Simulation summary

Q: What does PBE give for VNbO5(010) (space group Cm) (d_slab = 7.5 Å)?
A: The surface energy is 0.37 J/m2.

Task: estimate the PET-OMAD-S (machine-learned potential) result for the (100) surface of SrCu2Sb2 (space group P4/nmm) (6.8 Å film).
Answer: surface energy 0.62 J/m2